Calculated properties

DFT-PBEsol run on zinc-blende AlAs (space group F-43m), B on As's site, neutral, 2 unpaired electrons (remark: its small supercell probably lowers the symmetry; rough, as its electronic state depends on the k-points) finished: B–Al distance to the 3 nearest Al neighbors = 2.11 Å, d(B–Al) for the 4th nearest Al atom = 2.14 Å